{"formula": "atomic iodine adsorbed on Al-terminated NiAl(100)", "xc": "rev-vdW-DF2", "remark": "this method missed its lab check on binding energies", "harmonic Gibbs free energy of adsorption at 10 Pa and 200 °C [eV]": -2.36, "harmonic Gibbs free energy of adsorption at 10 Pa and 300 °C [eV]": -2.16, "harmonic Gibbs free energy of adsorption at 10 Pa and 400 °C [eV]": -1.96}
{"formula": "AlH3 on Pt(111)", "xc": "RPBE//rev-vdW-DF2", "remark": "the same calculation in rev-vdW-DF2 missed its lab check on binding energies", "harmonic Gibbs free energy of adsorption at 10 Pa and 200 °C [eV]": -1.51, "harmonic Gibbs free energy of adsorption at 10 Pa and 300 °C [eV]": -1.27, "harmonic Gibbs free energy of adsorption at 10 Pa and 400 °C [eV]": -1.03}
{"formula": "Al(CH3)F2 adsorbed on the Al/Ru-terminated RuAl(110) surface", "xc": "rev-vdW-DF2", "remark": "this method missed its lab check on binding energies", "harmonic Gibbs free energy of adsorption at 10 Pa and 200 °C [eV]": -0.36, "harmonic Gibbs free energy of adsorption at 10 Pa and 300 °C [eV]": -0.08, "harmonic Gibbs free energy of adsorption at 10 Pa and 400 °C [eV]": 0.18}
{"formula": "AlH(N(CH3)2)2 adsorbed on Al-terminated D023-ZrAl3(110)", "xc": "RPBE//rev-vdW-DF2", "remark": "the same calculation in rev-vdW-DF2 missed its lab check on binding energies", "harmonic Gibbs free energy of adsorption at 10 Pa and 200 °C [eV]": -0.20, "harmonic Gibbs free energy of adsorption at 10 Pa and 300 °C [eV]": 0.12, "harmonic Gibbs free energy of adsorption at 10 Pa and 400 °C [eV]": 0.43}
{"formula": "O2/Ni2Al3(10-11) (Al-terminated)", "xc": "rev-vdW-DF2", "remark": "this method missed its lab check on binding energies; some starts fell apart, so it may be short-lived", "harmonic Gibbs free energy of adsorption at 10 Pa and 200 °C [eV]": -2.74, "harmonic Gibbs free energy of adsorption at 10 Pa and 300 °C [eV]": -2.50, "harmonic Gibbs free energy of adsorption at 10 Pa and 400 °C [eV]": -2.25}
{"formula": "C2H2* on Al/Cu-terminated θ-CuAl2(101)", "xc": "RPBE//rev-vdW-DF2", "remark": "the same calculation in rev-vdW-DF2 missed its lab check on binding energies", "harmonic Gibbs free energy of adsorption at 10 Pa and 200 °C [eV]": -0.19, "harmonic Gibbs free energy of adsorption at 10 Pa and 300 °C [eV]": 0.07, "harmonic Gibbs free energy of adsorption at 10 Pa and 400 °C [eV]": 0.32}
{"formula": "POF3 on Rh(100)", "xc": "r²SCAN+rVV10//rev-vdW-DF2", "remark": "the same calculation in rev-vdW-DF2 missed its lab check on binding energies", "harmonic Gibbs free energy of adsorption at 10 Pa and 200 °C [eV]": 0.18, "harmonic Gibbs free energy of adsorption at 10 Pa and 300 °C [eV]": 0.44, "harmonic Gibbs free energy of adsorption at 10 Pa and 400 °C [eV]": 0.68}
{"formula": "AlH(CH3)I adsorbed on Al/Cu-terminated η2-CuAl(001) (axes b < c < a)", "xc": "r²SCAN+rVV10//rev-vdW-DF2", "remark": "the same calculation in rev-vdW-DF2 missed its lab check on binding energies", "harmonic Gibbs free energy of adsorption at 10 Pa and 200 °C [eV]": -0.97, "harmonic Gibbs free energy of adsorption at 10 Pa and 300 °C [eV]": -0.69, "harmonic Gibbs free energy of adsorption at 10 Pa and 400 °C [eV]": -0.42}